Calculated properties

Within DFT-HSE06, the Cr_Si defect in Si2N2O (Cmc2_1, #36) (charge -2, spin 2, about C1 symmetry, nucleus: Cr with 1 O at 1.90 Å and 3 N at 1.97 to 2.10 Å, part of the defect and with the most spin) (remark: transition-metal guests' couplings missed their lab check; the orbital term is left out, and may be large) is found to have an isotropic ⁵³Cr hyperfine coupling constant of 24.5 MHz and a chromium-53 anisotropic hyperfine coupling T (A∥ = a_iso + 2T) of -4.93 MHz.